potassium hexafluoronickelate [Fm-3m]
functional: r²SCAN+U shifted to the HSE06 gap
absorption threshold for vertical transitions at α = 10 μm⁻¹: 4.94 eV
absorption coefficient at 589 nm from direct transitions: 0.00 per μm
ideal solar cell efficiency for a 0.5 μm thick absorber with direct absorption only: 0.0 %

skutterudite SrRu4Sb12
functional: r2SCAN meta-GGA
elastic stiffness C11: 194 GPa
elastic stiffness C12: 53.8 GPa
elastic stiffness C44: 43.0 GPa

Y4N3 [I4/mmm]
functional: r2SCAN meta-GGA
PDOS(EF) of yttrium 4d orbitals per eV per atom of Y: 0.46
PDOS(EF) of nitrogen 2p orbitals per eV per atom of N: 0.048

Y2Pt6Sn [C2/m]
functional: r2SCAN meta-GGA
bulk modulus K: 162 GPa

MgTiNiZn [F-43m]
functional: r2SCAN meta-GGA
average atomic basin volume of magnesium from Bader analysis: 5.3 Å3
average atomic basin volume of titanium from Bader analysis: 11.5 Å3
average atomic basin volume of nickel from Bader analysis: 21.2 Å3
average atomic basin volume of zinc from Bader analysis: 19.7 Å3

CsBeCrS3 [Cmcm]
functional: r2SCAN meta-GGA
theoretical direct band gap: 1.75 eV

Sr2AgAl4Si3 [P-4m2]
functional: r2SCAN meta-GGA
Re(ε) at 633 nm: 1.0
imaginary dielectric function ε2(633 nm): 20

TlCrGeTe3 [P21/m]
functional: r²SCAN+rVV10
D(EF): 0.050 per eV per atom

ordered Hf2CoAs0.5P0.5 [Pm]
functional: r2SCAN meta-GGA
E_form: -0.83 eV atom⁻¹

LaRh2Ga [R-3m]
functional: r2SCAN meta-GGA
mean imaginary dielectric constant ε₂ due to interband transitions at wavelengths of 800 to 2500 nm: 37

CaPd2Al5 [Immm]
functional: r2SCAN meta-GGA
Pd NQCC (absolute value): 30.6 MHz
maximum palladium nuclear quadrupole resonance (NQR) frequency: 8.85 MHz

RbTlPbF6 [P312]
functional: r2SCAN meta-GGA
conduction-band effective mass: 7.70 m_0

BaAgFeF7 [Cc]
functional: r²SCAN+U shifted to the HSE06 gap
absorption threshold for vertical transitions at α = 1 μm⁻¹: 3.18 eV
theoretical onset–gap separation (E_onset − E_gap): 0.06 eV
absorption threshold for vertical transitions at α = 10 μm⁻¹: 4.70 eV
absorption coefficient at 589 nm from direct transitions: 0.00 per μm
ideal solar cell efficiency for a 0.5 μm thick absorber with direct absorption only: 1.5 %

tungsten mononitride [Pnma]
functional: r2SCAN meta-GGA
width of the energy range where the principal components of Re ε differ in sign: 0.00 eV
mean imaginary dielectric constant ε₂ due to interband transitions at wavelengths of 800 to 2500 nm: 21

ZrRuPt2 [P4/mmm]
functional: r2SCAN meta-GGA
dNN(Pt–Pt): 2.78 Å
nearest-neighbour Zr–Ru distance: 2.78 Å

Cs4SrCd3F12 [Im-3m]
functional: r2SCAN meta-GGA
nearest-neighbour Cd–F distance: 2.19 Å
nearest-neighbour Sr–F distance: 2.36 Å
nearest-neighbour Cs–F distance: 3.21 Å